DFT results

LuNiSb (110) deposited on cubic HfO2 (110) by r2SCAN+rVV10 with HSE06 band edges -> valence band offset (film relative to the substrate) 4.55 eV, conduction band offset (film relative to the substrate) -0.535 eV
F-43m CdSe(110) on Pm-3m BaSnO3(100) by r2SCAN+rVV10 with HSE06 band edges -> valence band offset (film relative to the substrate) 2.00 eV, conduction band offset (film relative to the substrate) 0.807 eV
cubic GeTe (110) deposited on TiNiSn (110) by r2SCAN+rVV10 with HSE06 band edges -> valence band offset (film relative to the substrate) 0.616 eV, conduction band offset (film relative to the substrate) 0.303 eV
YCuO2 (10-10) deposited on Si (100) by r2SCAN+rVV10 with HSE06 band edges -> valence band offset (film relative to the substrate) -1.67 eV, conduction band offset (film relative to the substrate) 1.14 eV
SiGe (110) deposited on Ag2SO4 (011) by r2SCAN+rVV10 with HSE06 band edges -> valence band offset (film relative to the substrate) 2.83 eV, conduction band offset (film relative to the substrate) 0.672 eV
Fm-3m CaF2(111) on P63/mmc MoTe2(0001) by r2SCAN+rVV10 with HSE06 band edges -> valence band offset (film relative to the substrate) -4.12 eV, conduction band offset (film relative to the substrate) 4.16 eV
Si3Ge (110) [diamond structure (100)] deposited on InGa3N4 (010) [wurtzite (11-20)] by r2SCAN+rVV10 with HSE06 band edges -> valence band offset (film relative to the substrate) 1.67 eV, conduction band offset (film relative to the substrate) 0.304 eV
Bi2Te3 (0001) deposited on BaO2H2 (001) by r2SCAN+rVV10 with HSE06 band edges -> valence band offset (film relative to the substrate) 0.513 eV, conduction band offset (film relative to the substrate) -5.70 eV